DFT results

| Crystal | Case | Method | Remark | Quadrupole coupling C_Q of ⁷¹Ga [MHz] | Field-gradient asymmetry η |
|---|---|---|---|---|---|
| non-crystalline InGaZnO₄ formed by cooling at 3 kelvin per picosecond | Ga atom (bonded to 4 O; 2.60 Å from the defect) at an O vacancy (charge +2; the missing O was bonded to 2 In and 1 Ga; nearest metals In at 2.5 Å, In at 2.6 Å, Ga at 2.6 Å, Ga at 3.2 Å and Zn at 3.2 Å) | DFT-r2SCAN | such values missed their lab check; a learned potential made the glass | -28.8 | 0.33 |